At the r2SCAN+rVV10 level, isolated Ag_ad on Ir(111) (biaxial tension, ε = 3%) (remark: the program warned about an electronic state) shows a shortest interatomic distance to Ir at the top of the lowest hopping barrier of 2.65 Å, a vertical distance above the clean surface's outermost atom at the saddle of the minimum-barrier hop of 2.20 Å, a Bader charge at the transition state for the most favourable hop of 0.24 e and a Hirshfeld spin moment (absolute value) of the diffusing adatom at the top of the lowest hopping barrier of 0.00 μ_B.